{"compound": "Hf3W2", "space_group": "R-3m", "method": "r²SCAN+SOC", "N(E) within ~0.2 eV of EF [states/eV per atom]": 0.684}